Computed values

NdHfSbO6 (space group P312) by DD-r²SCANH (remark: 4f levels left out) => Eg^dir − Eg (DD-r2SCANH) 0.19 eV
RbAu3Ga2 (space group Pnma) by r²SCAN => modulus of rigidity (G) 22 GPa, Young's modulus E 59 GPa